First-principles data

When the reaction Al(C2H5)2F* → Al(C2H5)2* + F* on Al/Ni-terminated NiAl(110) is calculated with harmonic transition-state theory on rev-vdW-DF2 (remark: this method missed its lab check on barriers), the log10 of the forward rate constant in s⁻¹ at 200 °C is 7.9, the log10 of the forward rate constant in s⁻¹ at 300 °C is 8.8, the log10 of the forward rate constant in s⁻¹ at 400 °C is 9.5, the base-10 logarithm of the per-site reverse rate constant in s⁻¹ at 300 °C and unit coverages is 12.7 and the log10 γ at 300 °C, γ = reaction probability per gas-surface collision is 0.0.

We ran harmonic transition-state theory on optB88-vdW//rev-vdW-DF2 on the reaction H2* + Cl* → HCl* + H* on Si-terminated hexagonal MoSi2(10-11) (remark: the same calculation in rev-vdW-DF2 missed its lab check on barriers; the surface itself rearranges) and found that its common logarithm of the rate constant of the forward reaction in s⁻¹ per site, at 200 °C and unit coverages is -3.0, its common logarithm of the rate constant of the forward reaction in s⁻¹ per site, at 300 °C and unit coverages is -0.9, its common logarithm of the rate constant of the forward reaction in s⁻¹ per site, at 400 °C and unit coverages is 0.6 and its base-10 logarithm of the per-site reverse rate constant in s⁻¹ at 300 °C and unit coverages is 7.2.

When the reaction Mo(N(CH3)2)* → Mo(CH3NCH2)* + H* on Mo(111) is calculated with harmonic transition-state theory on optB88-vdW//rev-vdW-DF2 (remark: the same calculation in rev-vdW-DF2 missed its lab check on barriers; the barrier may be too low, as DFT didn't follow the whole path), the log10 of the forward rate constant in s⁻¹ at 200 °C is 7.2, the log10 of the forward rate constant in s⁻¹ at 300 °C is 8.2, the log10 of the forward rate constant in s⁻¹ at 400 °C is 8.9 and the base-10 logarithm of the per-site reverse rate constant in s⁻¹ at 300 °C and unit coverages is 7.3.

When the reaction Al(N(CH3)2)2* + RhCl3* → Al(N(CH3)2)2Cl* + RhCl2* on Al/Rh-terminated RhAl(110) is calculated with harmonic transition-state theory on optB88-vdW//rev-vdW-DF2 (remark: the same calculation in rev-vdW-DF2 missed its lab check on barriers; the path may rise further; only an estimate, as no saddle converged), the common logarithm of the rate constant of the forward reaction in s⁻¹ per site, at 200 °C and unit coverages is 11.0, the common logarithm of the rate constant of the forward reaction in s⁻¹ per site, at 300 °C and unit coverages is 11.4, the common logarithm of the rate constant of the forward reaction in s⁻¹ per site, at 400 °C and unit coverages is 11.7 and the base-10 logarithm of the per-site reverse rate constant in s⁻¹ at 300 °C and unit coverages is 1.6.